Computed values

Crystal & Space group & System & Theory & Remark & Formation enthalpy [eV/atom] \\
\hline
NbWGe2Si2 & Amm2 & - & PET-OMat-S (machine-learned potential) & - & -0.21 \\
Pb2BiTaO6 & P4/mmm & - & r2SCAN meta-GGA & doubtful: it includes the strain energy of another functional's geometry & -1.62 \\
spinel cadmium orthostannate & - & - & DFT (PBEsol) & doubtful: it includes the strain energy of another functional's geometry & -1.29 \\
ZrWC2 & P-6m2 & - & revPBE & - & -0.15 \\
InAlPAs & Pm & - & r2SCAN meta-GGA & doubtful: it includes the strain energy of another functional's geometry & -0.52 \\
Ba2ZrTiO6 & P4mm & - & revTPSS & doubtful: it includes the strain energy of another functional's geometry & -3.21 \\
D019 Fe3Ge & P63/mmc & - & optB86b-vdW & doubtful: it includes the strain energy of another functional's geometry & -0.10 \\
Ca3PbF8 & Cmmm & - & DFT (PBEsol) & - & -3.71 \\
PbNbCSn & P3m1 & - & DFT (PBE) & doubtful: it includes the strain energy of another functional's geometry & 0.32 \\
CdPbSeTe & R3m & - & MACE-MPA-0 (machine-learned potential) & - & -0.44 \\
Sb2SeTe2 & C2/m & - & DFT-LDA & - & -0.09 \\
GeSnAs2 & R3m & - & PBE+D3(BJ) & - & 0.12 \\
BAlAsSb & P3m1 & - & DFT (PBEsol) & - & 0.35 \\
W2MoO9 & P4/mmm & - & DFT (PBE) & - & -2.08 \\
TlAl2P3 & I-4m2 & - & DFT-LDA & - & -0.33 \\
Mo3S5Se & - & two-dimensional structure & PW91 & doubtful: it includes the strain energy of another functional's geometry & -0.86 \\